First-principles data

KGaSe₂ (I4/mcm), (110)-oriented surface / r²SCAN (remark: may be polar) / specific surface energy: 0.98 J m⁻²
Ca₇Cd₄Sb₄Te₅ (P3̄m1), (0001)-oriented surface / r2SCAN+rVV10 / specific surface energy: 0.60 J m⁻²